DFT results

Calculations on cleavage along a (111) plane doped with Sc at Al sites in Al [Fm-3m] (3.63 Sc per nm² or 1 per 4 primitive cells of the plane, neutral cell, cut between atomic planes 2.30 Å apart) with r2SCAN+rVV10 on r2SCAN geometries (remark: not checked against measurements) yield a change in unrelaxed cleavage energy per Sc atom with respect to the pristine crystal of 0.08 eV, an ideal cleavage strength (rigid separation, estimated at the opening where the r2SCAN stress peaks) of 14.0 GPa and an estimated change in peak cohesive stress (σ_max − σ_max,pure)/σ_max,pure at the r2SCAN peak-traction opening of 0.0 %.
Calculations on cleavage along a (0001) plane doped with Sc at Co sites in Co [P63/mmc] (4.78 Sc per nm² or 1 per 4 primitive cells of the plane, neutral cell, cut between atomic planes 1.98 Å apart) with RPBE on rescaled PBEsol geometries (remark: not checked against measurements) yield a change in unrelaxed cleavage energy per Sc atom with respect to the pristine crystal of -0.37 eV, a critical cleavage stress σc for rigid separation, estimated at the PBEsol peak-stress opening of 25.8 GPa and an estimated change in peak cohesive stress (σ_max − σ_max,pure)/σ_max,pure at the PBEsol peak-traction opening of -10.9 %.